When ordered Zn0.25Hg0.75S (P-43m) is calculated with LAK (remark: doubtful: it includes the strain energy of another functional's geometry), the alloy formation enthalpy from the F-43m parent compounds ZnS and HgS is 13.34 meV per atom.